r2SCAN+D3(BJ)-ATM+SOC gives the (010) surface of Zn5SSe2Te2 in Cm (4.1 Å film) (remark: doubtful: it includes the strain energy of another functional's geometry) an E_surf of 0.4 J/m².
DFT-r2SCAN predicts that the Ag1 Sc1 Y1 Zn1 (110) surface in F4̄3m, No. 216 (slab thickness = 7.3 Å) has an E_surf of 1.2 J/m².
r2SCAN+D4 gives the Al2 La3 Mg1 (112̄0) surface in P3̄m1, No. 164 (slab thickness = 8.0 Å) an E_surf of 1.0 J/m².
DFT (LDA) predicts that the As1 Fe1 K1 (100) surface in P4/nmm, No. 129 (slab thickness = 9.6 Å) (remark: doubtful: it includes the strain energy of another functional's geometry) has an E_surf of 0.8 J/m².
SevenNet-l3i5 (machine-learned potential) gives the C1 N3 Nb2 V2 (112̄0) surface in P3m1, No. 156 (slab thickness = 4.3 Å) an E_surf of 2.1 J/m².
PET-OMat-S (machine-learned potential) gives the (110) surface of SnSTe in Imma (5.5 Å film) an E_surf of 0.2 J/m².
DFT (LDA) predicts that the Cu1 Rh5 (110) surface in P4/mmm, No. 123 (slab thickness = 3.8 Å) (remark: doubtful: it includes the strain energy of another functional's geometry) has an E_surf of 2.9 J/m².
DFT-HSE06 predicts that the Au1 Ga2 Rh1 Sr1 (110) surface in P4/nmm, No. 129 (slab thickness = 4.4 Å) (remark: doubtful: it includes the strain energy of another functional's geometry) has an E_surf of 1.1 J/m².
SevenNet-0 (machine-learned potential) gives the (100) surface of ScNbSi in I4/mmm (3.8 Å film) an E_surf of 1.8 J/m².
vdW-DF3-opt1 gives the Au1 Cs1 F6 (112̄0) surface in R3̄m, No. 166 (slab thickness = 16.1 Å) (remark: doubtful: it includes the strain energy of another functional's geometry) an E_surf of 0.1 J/m².
HISS gives the Al1 Hf2 Si2 (100) surface in Immm, No. 71 (slab thickness = 7.7 Å) (remark: doubtful: it includes the strain energy of another functional's geometry) an E_surf of 1.9 J/m².
r2SCAN+SOC predicts that the (100) surface of Ta2WB2 in P4/mbm (12.1 Å film) has an E_surf of 3.9 J/m².
PET-OMat-S (machine-learned potential) gives the Ca2 S4 Sn1 (100) surface in Pbam, No. 55 (slab thickness = 7.0 Å) an E_surf of 0.8 J/m².
r2SCAN+rVV10 predicts that the (001) surface of CaNiIn2 in Cmcm (11.3 Å film) (remark: doubtful: it includes the strain energy of another functional's geometry) has an E_surf of 1.3 J/m².
DFT (LDA) predicts that the Ba2 Ca1 O6 U1 (010) surface in P2₁/c, No. 14 (slab thickness = 12.2 Å) has an E_surf of 1.3 J/m².
DFT-r2SCAN predicts that the (010) surface of HfRhSi in Pnma (7.8 Å film) has an E_surf of 2.6 J/m².
DFT-HSE06 predicts that the Cu1 Nb6 Ni1 (100) surface in I4/mmm, No. 139 (slab thickness = 4.6 Å) (remark: doubtful: it includes the strain energy of another functional's geometry) has an E_surf of 2.2 J/m².
optB88-vdW gives the Au5 Ca1 La4 (110) surface in P4/mmm, No. 123 (slab thickness = 10.4 Å) (remark: doubtful: it includes the strain energy of another functional's geometry) an E_surf of 1.0 J/m².
r2SCAN+D4 gives the Cd1 O4 Rb2 Zn2 (110) surface in C2/m, No. 12 (slab thickness = 9.8 Å) (remark: doubtful: the reference from which the result counts may be unsound) an E_surf of 0.6 J/m².
PET-MAD-S 1.6 (machine-learned potential) gives the Al1 Au1 C2 V4 (112̄0) surface in P6̄m2, No. 187 (slab thickness = 4.3 Å) an E_surf of 2.7 J/m².
BEEF-vdW gives the Pd2 Pt1 Sn3 Y3 (101̄0) surface in P6̄2m, No. 189 (slab thickness = 19.3 Å) (remark: doubtful: it includes the strain energy of another functional's geometry) an E_surf of 1.2 J/m².
AM05 predicts that the B2 Fe5 (100) surface in Cmmm, No. 65 (slab thickness = 5.8 Å) (remark: doubtful: it includes the strain energy of another functional's geometry) has an E_surf of 3.4 J/m².
DFT-r2SCAN gives the Co4 Fe5 Ge1 (100) surface in C2/m, No. 12 (slab thickness = 23.0 Å) an E_surf of 3.1 J/m².
DFT-PBEsol predicts that the (001) surface of Au6Sn2Bi in C2/c (7.0 Å film) has an E_surf of 0.5 J/m².